DFT results

Crystal & Space group & observed & Functional & Remark & Result \\
\hline
Sm(CO₃)(OH) & P2₁2₁2₁, No. 19 & - & HSE06 & 4f levels left out & computed Eg (direct) 7.37 eV; computed SOC-corrected band gap 7.33 eV \\
Y4Ti3SnO14 & R-3m & - & HSE06 & - & computed Eg (direct) 4.79 eV \\
LaSeS₅ & P1, No. 1 & - & HSE06 & - & computed Eg (direct) 1.36 eV; computed SOC-corrected band gap 1.18 eV \\
Cd3In2Se6 & R3 & - & HSE06 & - & computed Eg (direct) 1.67 eV \\
ordered Sc₀.₅Al₀.₅N & Pmc2₁, No. 26 & - & HSE06 & - & computed Eg (direct) 4.23 eV \\
NiBa₃O₄ & R3̄, No. 148 & - & r2SCANh & - & computed Eg (direct) 2.97 eV; mass per unit volume 6.02 g cm⁻³; energy relative to competing phases 21 meV per atom \\
B3 beryllium telluride & - & smallest direct gap 4.2 eV, band gap 2.8 eV, density 5.09 g/cm³ (zincblende, calculated density) & HSE06+D3 & - & computed Eg (direct) 4.42 eV; computed SOC-corrected band gap 2.21 eV; mass per unit volume 5.33 g cm⁻³; energy relative to competing phases -451 meV per atom \\
ordered Ge₀.₁₂₅Si₀.₈₇₅ & I4̄3m, No. 217 & - & HSE06 & - & computed Eg (direct) 1.22 eV; computed SOC-corrected band gap 1.07 eV \\
SbTeSe & C2/m & - & HSE06 & - & computed Eg (direct) 0.73 eV \\
AlCd₂AgTe₄ & I4̄2m, No. 121 & - & HSE06 & - & computed Eg (direct) 1.77 eV; computed SOC-corrected band gap 1.52 eV; mass per unit volume 5.47 g cm⁻³; energy relative to competing phases 0 meV per atom \\
CsSbTeO₆ & Imma, No. 74 & - & HSE06 & - & computed Eg (direct) 3.08 eV; computed SOC-corrected band gap 2.70 eV; mass per unit volume 5.96 g cm⁻³; energy relative to competing phases -77 meV per atom \\
ordered Hg₀.₂₅Cd₀.₇₅Te & I4̄2m, No. 121 & Hg0.25Cd0.75Te (alloy, F-43m): optical gap 1.15 eV (film, electrodeposited as x = 0.72, annealed at 300 C with Hg loss, optical absorption) & HSE06 & - & computed Eg (direct) 1.15 eV \\